* freestanding rutile-type TiO$_2$ (P42/mnm) nanosheet with (110) faces and a thickness of 4 cation layers, double-sided adsorption, 1 H$_2$O per side per (2×1) cell of 38 Å²: r²SCAN on r²SCAN+rVV10 geometries (remark: not checked against measurements; these methods wrongly put other TiO2 phases below rutile) ΔE vs. bulk rutile (P42/mnm) + free H$_2$O at 0 K 71.6 meV per cation